Simulation summary

## substitutional Ni on Al sites at the Al3Sc(111)/O-terminated α-quartz SiO2(0001) coincidence interface, one solute atom per 0.87 nm², matched at 3:4 surface cells, rotated by 30°, SiO2 strained by 1.7% and 1.7%
r2SCAN results
remark: not checked against measurements; an idealized interface, with no sites tried inside the SiO2; the partner has distorted; a lower structure may exist; the conductor would break within itself first; the fracture surfaces are metastable; the bare oxygen-rich face may have a lower form
surface segregation energy of a substitutional solute from bulk Al3Sc onto the Al3Sc fracture surface (< 0 when bound): -0.06 eV